Sr2MnCrO6 (No. 2) by r2SCAN meta-GGA => calculated min. direct gap 0.52 eV
HgInAlTe4 (No. 82) by HSE06 hybrid DFT => calculated min. direct gap 1.74 eV
LiLa2FeO6 (No. 14) by DFT (PBE) => calculated min. direct gap 1.10 eV
MgInAlTe4 (I-4) by HSEsol => calculated min. direct gap 2.36 eV, theoretical density 4.88 g/cc, energy relative to the most stable decomposition products -2 meV/atom
Be2SiON2 (No. 119) by r2SCAN meta-GGA => calculated min. direct gap 5.12 eV
iron phosphate (No. 82) by r2SCAN+U => calculated min. direct gap 3.34 eV
Mn(OH)Br (No. 12) by r2SCAN+rVV10 => calculated min. direct gap 3.07 eV
WICl2 (No. 38) by HSE06 hybrid DFT => calculated min. direct gap 2.56 eV, theoretical density 4.17 g/cc
Ca4IrO6 (No. 167) by HSE06 hybrid DFT => calculated min. direct gap 1.39 eV, theoretical density 5.31 g/cc
RbAsSeS (No. 8) by rev-vdW-DF2 => calculated min. direct gap 0.65 eV
Li4Mn3CrO8 (No. 166) by r2SCAN+rVV10 => calculated min. direct gap 0.48 eV
In2HfWO8 (No. 1) by r2SCANh => calculated min. direct gap 4.05 eV, theoretical density 8.41 g/cc